Calculated properties

We ran r2SCAN+U on triclinic CuWO4 (P-1) and found that its density is 7.73 g/cm^3 and its ΔE vs. competing phases is -7 meV atom⁻¹. In experiments on it, the density is 7.5 g/cm³ (298 K).

We ran r2SCAN on orthorhombic Hg4CdSe4S (Imm2) and found that its density is 7.32 g/cm^3, its ΔE vs. competing phases is 19 meV atom⁻¹, its cohesive energy is 1.95 eV atom⁻¹ and its total DOS at the Fermi energy is 0.00 per eV per atom.